DFT results

Compound & Case & Method & Remark & Initial-state In 1s binding-energy shift (relative to its element's mean in the defect-free film) [eV] & Initial-state In 1s binding-energy shift (relative to the same atom without the defect) [eV] \\
\hline
amorphous In-Ga-Zn oxide (In:Ga:Zn = 1:3:2) & In atom (bonded to 5 O; 2.67 Å from the defect) at interstitial H (charge +1; as a hydroxyl; nearest metals Zn at 2.5 Å, Zn at 2.5 Å, In at 2.6 Å, In at 2.7 Å and In at 2.8 Å) & r2SCAN meta-GGA & not checked against measurements; a learned potential made the glass; without the cell's charged background, about 0.2 eV higher per unit of positive charge; with the core hole its sign may differ & 0.36 & 0.31 \\
amorphous In-Zn oxide (In:Zn = 2:1) & In atom (bonded to 6 O; 2.71 Å from the defect) at interstitial H (charge -1; as a hydroxyl; nearest metals Zn at 2.4 Å, Zn at 2.6 Å, In at 2.7 Å, In at 2.8 Å and In at 2.8 Å) & r2SCAN meta-GGA & not checked against measurements; a learned potential made the glass; it may ionize in a larger cell; metals trap two of the electrons, and in HSE06 such forms are almost never as stable as charge +1; without the cell's charged background, about 0.2 eV higher per unit of positive charge; with the core hole its sign may differ & -0.12 & 0.28 \\
non-crystalline In-Zn oxide of metal composition In:Zn = 1:2 & In atom (bonded to 4 O and 1 H; to 5 O without the defect; 1.95 Å from the defect) at an O vacancy holding two H (charge +2; as one H on metal and a hydroxyl; the missing O was bonded to 2 In and 2 Zn; nearest metals Zn at 1.9 Å, In at 2.4 Å, Zn at 2.7 Å, In at 2.7 Å and Zn at 3.1 Å) & r2SCAN meta-GGA & not checked against measurements; a learned potential made the glass; without the cell's charged background, about 0.2 eV higher per unit of positive charge; with the core hole its sign may differ & 0.26 & 0.38 \\
a-InGaZnO (In:Ga:Zn = 5:1:6) & In atom (bonded to 6 O; 3.34 Å from the defect) at two interstitial H from a split H2 (charge 0; as one H on metal and a hydroxyl; the metals nearest to either H are Zn at 1.7 Å, Zn at 1.8 Å, In at 2.7 Å, Zn at 2.7 Å and Zn at 2.7 Å) & r2SCAN meta-GGA & not checked against measurements; a learned potential made the glass; with the core hole its sign may differ & -0.20 & 0.02 \\
a-InGaZnO (In:Ga:Zn = 1:2:1) & In atom (bonded to 4 O; to 5 O without the defect; 3.40 Å from the defect) at an O vacancy (charge 0; the missing O was bonded to 1 In, 1 Ga and 1 Zn; nearest metals In at 1.3 Å, Ga at 1.7 Å, Zn at 3.2 Å, In at 3.4 Å and Zn at 3.5 Å) & r2SCAN meta-GGA & not checked against measurements; a learned potential made the glass; includes a lasting rearrangement of the glass; with the core hole its sign may differ & 0.17 & 0.32 \\
a-InGaZnO (In:Ga:Zn = 4:1:1) & In atom (bonded to 5 O; to 6 O without the defect; 2.17 Å from the defect) at an O vacancy (charge +2; the missing O was bonded to 4 In; nearest metals In at 2.2 Å, In at 2.4 Å, In at 2.5 Å, In at 2.7 Å and In at 3.6 Å) & r2SCAN meta-GGA & not checked against measurements; a learned potential made the glass; without the cell's charged background, about 0.2 eV higher per unit of positive charge; with the core hole its sign may differ & 0.76 & 0.40 \\
amorphous In2O3 & In atom (bonded to 5 O; 3.53 Å from the defect) at an O vacancy holding two H (charge +2; as one H on metal and a hydroxyl; the missing O was bonded to 4 In; nearest metals In at 2.1 Å, In at 2.1 Å, In at 2.4 Å, In at 2.6 Å and In at 3.5 Å) & r2SCAN meta-GGA & not checked against measurements; a learned potential made the glass; without the cell's charged background, about 0.2 eV higher per unit of positive charge; with the core hole its sign may differ & -0.05 & 0.00 \\
a-InGaZnO (In:Ga:Zn = 3:2:1) & In atom (bonded to 5 O; 3.59 Å from the defect) at interstitial H (charge +1; as a hydroxyl; nearest metals Ga at 2.4 Å, In at 2.5 Å, In at 2.8 Å, In at 2.9 Å and In at 3.0 Å) & r2SCAN meta-GGA & not checked against measurements; a learned potential made the glass; without the cell's charged background, about 0.2 eV higher per unit of positive charge; with the core hole its sign may differ & 0.34 & 0.09 \\
non-crystalline In-Ga oxide of metal composition In:Ga = 1:2 & In atom (bonded to 6 O; 2.82 Å from the defect) at interstitial H (charge +1; as a hydroxyl; nearest metals Ga at 2.4 Å, In at 2.8 Å, Ga at 2.8 Å, In at 3.0 Å and Ga at 3.1 Å) & r2SCAN meta-GGA & not checked against measurements; a learned potential made the glass; without the cell's charged background, about 0.2 eV higher per unit of positive charge; with the core hole its sign may differ & -0.05 & 0.13 \\
non-crystalline In-Zn oxide of metal composition In:Zn = 5:1 & In atom (bonded to 5 O; to 6 O without the defect; 2.45 Å from the defect) at an O vacancy (charge 0; the missing O was bonded to 3 In; nearest metals In at 1.8 Å, In at 1.9 Å, In at 2.4 Å, Zn at 3.0 Å and In at 3.8 Å) & r2SCAN meta-GGA & not checked against measurements; a learned potential made the glass; with the core hole its sign may differ & 0.35 & 0.34 \\
amorphous In-Ga-Zn oxide (In:Ga:Zn = 1:3:6) & In atom (bonded to 5 O; 2.45 Å from the defect) at an O vacancy (charge +2; the missing O was bonded to 1 In and 3 Zn; nearest metals Zn at 2.0 Å, Zn at 2.0 Å, In at 2.4 Å, Zn at 2.5 Å and Zn at 2.9 Å) & r2SCAN meta-GGA & not checked against measurements; a learned potential made the glass; without the cell's charged background, about 0.2 eV higher per unit of positive charge; with the core hole its sign may differ & 0.41 & 0.38 \\
amorphous In-Ga-Zn oxide (In:Ga:Zn = 5:1:3) & In atom (bonded to 5 O; 3.62 Å from the defect) at an O vacancy holding one H (charge +1; as H on metal; the missing O was bonded to 1 In, 1 Ga and 1 Zn; nearest metals Ga at 1.7 Å, Zn at 1.8 Å, In at 2.3 Å, Zn at 3.4 Å and In at 3.5 Å) & r2SCAN meta-GGA & not checked against measurements; a learned potential made the glass; without the cell's charged background, about 0.2 eV higher per unit of positive charge; with the core hole its sign may differ & 0.10 & 0.05 \\